With v2-sregTM, we obtain for VMnIr2 intermetallic (space group P4/mmm) (remark: doubtful) a net spin moment of 0.40 μ_B/atom.